a mean-field microkinetic model on r2SCAN+rVV10//rev-vdW-DF2 (worse than guessing on published processes) run on thermal ALD of ScSi on Sc/Si-terminated ScSi(010) (axes c < a < b) from ScCp2Cl, then SiCl4, then H2, doses: 10 Pa for 2 s then 100 Pa for 10 s then 100 Pa for 10 s, with 5 s purges (remark: this model missed its lab check; the model has no silicide that is richer in Si; the model has no sink for the precursor's carbon, so any that stays limits growth; some by-products' volatility is assumed; saturation is unsure, as dense layers rebuild the surface; no growth of ScSi; that may be false, as this functional puts deposition too far uphill) finished: net growth per cycle of scandium at a deposition temperature of 400 °C = 0.00 atoms/nm²